Computed values

amorphous indium-gallium oxide (1:2 In:Ga), O atom (bonded to 1 In and 2 Ga; 1.64 Å from the defect) at interstitial H (charge +1; as a hydroxyl; nearest metals Ga at 2.2 Å, Ga at 2.4 Å, Ga at 2.5 Å, In at 2.9 Å and Ga at 3.3 Å) | LAK on r²SCAN geometries (remark: such values missed their lab check; a learned potential made the glass; the sign means little, as η is near 1) | ¹⁷O C_Q 3.32 MHz
surface reaction Si$_3$H$_8$* → SiH$_3$SiHSiH$_3$* + H* over IrSi(011), Si-terminated, axes b < a < c, with a preadsorbed F density of 5.1 per nm², simulation cell of 1.57 nm² in the surface plane | RPBE//rev-vdW-DF2 (remark: any barrier to entering the layer is left out; the saddle is mainly another motion than the bond's breaking) | energy of the activated complex relative to the reactant in the gas phase 0.42 eV